First-principles data

r²SCAN predicts that a (101) slab of tetragonal AgGaS2 (S-terminated, with Ga beneath and, on the other side, Ag-terminated, with S beneath) has a mean specific surface energy of 0.47 J/m² and an azimuthally averaged mean surface stress (tensile > 0) of -0.1 N/m.
r²SCAN gives a (100) slab of antiperovskite Ce3AlN (Ce2N-terminated, with CeAl beneath and, on the other side, CeAl-terminated, with Ce2N beneath) a mean specific surface energy of 0.94 J/m² and an azimuthally averaged mean surface stress (tensile > 0) of 0.7 N/m.
r²SCAN gives the (101) surface of BaMgZn2Al (space group I-4m2) (ending in half a plane of Ba over Mg and, on the other side, ending in half a plane of Ba over Al) a mean specific surface energy of 0.88 J/m² and an azimuthally averaged mean surface stress (tensile > 0) of 0.4 N/m.
r2SCAN+U predicts that a (110) slab of tetragonal Sr2TaMoO6 (space group No. 87) (O-terminated, with TaMoO2 beneath and, on the other side, Sr2O2-terminated, with O beneath) has a mean specific surface energy of 1.35 J/m², an unoccupied surface-state depth (Ec − Ess) of 0.20 eV and an azimuthally averaged mean surface stress (tensile > 0) of 1.1 N/m.
r²SCAN gives a (112) slab of tetragonal Ti2Pt2AlSb (space group No. 122) (terminated by 2 Ti, with Pt beneath and, on the other side, AlSb-terminated, with Pt beneath) a mean specific surface energy of 1.63 J/m² and an azimuthally averaged mean surface stress (tensile > 0) of 0.3 N/m.
r2SCAN+U gives the (011) surface of MgVF6 (space group P-1) (ending in F over 2 F) a mean specific surface energy of 0.39 J/m², an energy of occupied surface states above the valence band maximum of 0.38 eV and an azimuthally averaged mean surface stress (tensile > 0) of 0.2 N/m.
r²SCAN gives a (010) slab of orthorhombic Zn5Al3 (space group No. 65) (Zn2Al2-terminated, with Zn3Al beneath and, on the other side, Zn3Al-terminated, with Zn2Al2 beneath) a mean specific surface energy of 1.06 J/m² and an azimuthally averaged mean surface stress (tensile > 0) of 2.1 N/m.
r²SCAN gives a (001) slab of tetragonal NiCu2Zn (space group No. 123) (NiZn-terminated, with 2 Cu beneath and, on the other side, terminated by 2 Cu, with NiZn beneath) a mean specific surface energy of 1.81 J/m² and an azimuthally averaged mean surface stress (tensile > 0) of 1.5 N/m.
r²SCAN gives a (110) slab of Remeika phase La3Ru4Sn13 (Sn-terminated, with LaRu2 beneath and, on the other side, terminated by 2 Sn, with La beneath) a mean specific surface energy of 1.02 J/m² and an azimuthally averaged mean surface stress (tensile > 0) of 0.6 N/m.
r2SCAN+rVV10 predicts that the (20-1) surface of CuMg2InSe4 (space group Cm) (ending in Mg over Se and, on the other side, ending in In over Se) has a mean specific surface energy of 0.54 J/m² and an azimuthally averaged mean surface stress (tensile > 0) of 0.2 N/m.
r²SCAN predicts that the (101) surface of Ta2AuAl (space group I4/mmm) (ending in half a plane of Ta over Au and, on the other side, ending in half a plane of Ta over Al) has a mean specific surface energy of 2.55 J/m² and an azimuthally averaged mean surface stress (tensile > 0) of 1.2 N/m.
r²SCAN predicts that a (100) slab of monoclinic La2W2Si2C (space group No. 12) (terminated by half a plane of La, with C beneath and, on the other side, terminated by half a plane of La, with Si beneath) has a mean specific surface energy of 1.85 J/m² and an azimuthally averaged mean surface stress (tensile > 0) of 0.6 N/m.